Simulation summary

- Cd2MgAsClI2 [Pm]: DFT (r2SCAN) calculated band gap 1.5 eV
- ZnMgGe2As4 [I-4]: GLLB-SC hole mass (harmonic mean over directions) 0.126 m_e
- CoNbGe [P4/nmm]: DFT (r2SCAN) density of states within about 0.2 eV of the Fermi level 0.397 states/eV per atom
- RbCs3As4H4 [P1]: DFT-PBEsol (remark: doubtful: it relaxed to a cell whose proportions differ from the given one's by over 8%) bulk modulus 12 GPa